First-principles data

Compound & Space group & Case & Functional & Remark & Result \\
\hline
TaCrP₈ & C2, no. 5 & -2% isotropic strain within the (001) plane & PET-OMat-S (machine-learned potential) & - & energy relative to the unstrained cell 13.92 meV/atom; mean in-plane stress, positive in tension -7.065 GPa \\
Zr₄As₅P₃ & Pm, no. 6 & +2.25% shear, axes [010] and [100] & PET-OMAD-S (machine-learned potential) & - & energy relative to the unstrained cell 3.216 meV/atom; shear stress 2.550 GPa \\
LiPF6 & R-3 & +1% biaxial strain in the (0001) plane & PBE+D4 & - & energy relative to the unstrained cell -0.224 meV/atom; mean in-plane stress, positive in tension 0.341 GPa \\
In5AlPSb5 & Cm & +2% uniaxial strain along [100] & LDA & - & energy relative to the unstrained cell 1.859 meV/atom; uniaxial stress, positive in tension 0.983 GPa \\
villiaumite (sodium fluoride) & - & -2% isotropic strain within the (001) plane & MACE-MPA-0 (machine-learned potential) & - & energy relative to the unstrained cell 2.995 meV/atom; mean in-plane stress, positive in tension -1.867 GPa \\
Ta2NiSe5 & - & sheet, +3% biaxial strain in its plane & MACE-MPA-0 (machine-learned potential) & - & energy relative to the unstrained cell 15.00 meV/atom; mean in-plane stress, positive in tension 2.256 N/m \\
rammelsbergite (nickel diarsenide) & - & -1.6% isotropic strain within the (001) plane & PET-MAD-S 1.6 (machine-learned potential) & - & energy relative to the unstrained cell 5.632 meV/atom; mean in-plane stress, positive in tension -3.545 GPa \\
In5GaN6 & P3m1 & +0.5% uniaxial strain along [0001] & GFN1-xTB (tight binding) & - & energy relative to the unstrained cell 0.143 meV/atom; uniaxial stress, positive in tension 0.550 GPa \\
Ba2ZrS4 & I4/mmm & +1% biaxial strain in the (001) plane, other dimensions held & LDA & - & energy relative to the unstrained cell 2.788 meV/atom; mean in-plane stress, positive in tension 1.628 GPa \\
tin antimonide & Pmna, no. 53 & -3% isotropic strain within the (001) plane & SevenNet-l3i5 (machine-learned potential) & - & energy relative to the unstrained cell 13.38 meV/atom; mean in-plane stress, positive in tension -2.611 GPa \\
MoWN₂ & P3m1, no. 156 & -0.5% isotropic strain within the (101̄0) plane & PET-OMAD-S (machine-learned potential) & - & energy relative to the unstrained cell 0.827 meV/atom; mean in-plane stress, positive in tension -2.818 GPa \\
Nb₂AsP & Cm, no. 8 & +2% [100] uniaxial strain & GGA-PBE & - & energy relative to the unstrained cell 3.841 meV/atom; uniaxial stress, positive in tension 3.668 GPa \\
MgZnO₂ & P3m1, no. 156 & -0.8% isotropic strain within the (0001) plane & rigid-ion Morse (force field) & - & energy relative to the unstrained cell 0.770 meV/atom; mean in-plane stress, positive in tension -1.319 GPa \\
ZnAl₆SiN₈ & Pm, no. 6 & +1.5% isotropic strain within the (010) plane & GGA-PBE & - & energy relative to the unstrained cell 5.737 meV/atom; mean in-plane stress, positive in tension 5.717 GPa \\
B20 cobalt monosilicide & P2₁3, no. 198 & +3% isotropic strain within the (001) plane & GGA-PBE & - & energy relative to the unstrained cell 21.90 meV/atom; mean in-plane stress, positive in tension 10.29 GPa \\
W₂ReO₉ & Cmmm, no. 65 & +1.5% [100] uniaxial strain, lateral dimensions fixed & GGA-PBE & - & energy relative to the unstrained cell 3.460 meV/atom; uniaxial stress, positive in tension 5.696 GPa \\
TaW6Mo & R-3m & +4.5% shear strain between [0001] and [1-100] & EAM (force field) & - & energy relative to the unstrained cell 14.09 meV/atom; shear stress 6.230 GPa \\
CuSnO₂ & P4mm, no. 99 & -0.5% isotropic strain within the (001) plane & rev-vdW-DF2 & - & energy relative to the unstrained cell 0.569 meV/atom; mean in-plane stress, positive in tension -1.054 GPa \\
La₃YO₆ & Cm, no. 8 & -1% isotropic strain within the (001) plane & GGA-PBEsol & - & energy relative to the unstrained cell 2.540 meV/atom; mean in-plane stress, positive in tension -2.484 GPa \\
alpha-gallium oxide & R3̄c, no. 167 & +1% [0001] uniaxial strain & GFN1-xTB (tight binding) & - & energy relative to the unstrained cell 0.575 meV/atom; uniaxial stress, positive in tension 1.782 GPa \\
CdZnTe₂ & Pmm2, no. 25 & +0.5% isotropic strain within the (001) plane & bond-order (force field) & - & energy relative to the unstrained cell 0.264 meV/atom; mean in-plane stress, positive in tension 0.277 GPa \\
CdMnO2 & R-3m & +2.25% biaxial strain in the (0001) plane & MACE-MPA-0 (machine-learned potential) & not the ground state & energy relative to the unstrained cell 9.795 meV/atom; mean in-plane stress, positive in tension 5.288 GPa \\
ScInN₂ & P4/mmm, no. 123 & +0.75% [001] uniaxial strain & PET-OMat-S+D3(BJ) (machine-learned potential) & - & energy relative to the unstrained cell 0.457 meV/atom; uniaxial stress, positive in tension 1.661 GPa \\
FeAsS & P21/c & -3% biaxial strain in the (100) plane & PET-OMat-S (machine-learned potential) & - & energy relative to the unstrained cell 34.48 meV/atom; mean in-plane stress, positive in tension -13.60 GPa \\